Simulation summary

gas-phase dissociative ionization e⁻ + BMe2I → BMe2 + I⁺ + 2 e⁻ by PBE0-D3(BJ)//ωB97X-D3(BJ) (remark: not checked against measurements) => 0 K thermochemical threshold energy 14.05 eV